First-principles data

Calculations on one Kr atom in hydrogenated amorphous silicon nitride (SiN:H) with 20% H (modelled as Si44N62H26) (at one cell's lowest site, centred 0.73 Å from the nearest atom of the undisturbed glass, closest contact Kr to H 2.29 Å, at rest) with r2SCAN+rVV10 (remark: the glass is a bond-switching model) yield a harmonic vibrational frequency of the guest's highest mode with the glass atoms frozen of 140 cm⁻¹, a 2nd highest harmonic normal-mode frequency of the gas species with the glass network fixed of 80 cm⁻¹ and a harmonic vibrational frequency of the guest's 3rd highest mode with the glass atoms frozen of 50 cm⁻¹.

With r2SCAN on r2SCAN+rVV10 geometries, we obtain for a Cl atom (bonded to Si of the surface; 1.6 Å above the adsorbate-free surface's top heavy atom) of reacted InCl3 (split into In (on Si) and 3 × Cl (on Si)) on bare Si(100), with buckled dimers (p(2×2)) (coverage 0.85 per nm²) (remark: other products may be lower) a ground-state partial charge on Cl from Bader analysis of -0.77 e, a Bader charge of Cl with the core hole (hole charge included) of -0.03 e and a Bader electrons gained by the adsorbate upon core-hole creation (overestimates the charge transfer) of 0.19.

Calculations on the reaction N2H4* + O* → NH2NH* + OH* on Mo/N-terminated β-Mo2N(001) with rev-vdW-DF2 (remark: not checked against measurements) yield a reaction energy with each species adsorbed separately of -0.30 eV.

With GGA-PBEsol, we obtain for beta1-Cu3Al in Fm-3m (remark: not checked against measurements; the lattice has imaginary phonons at 295 K in one or more functionals) a ρ₀λ product (constant mean free path approximation) of 7.12 ×10⁻¹⁶ Ω m².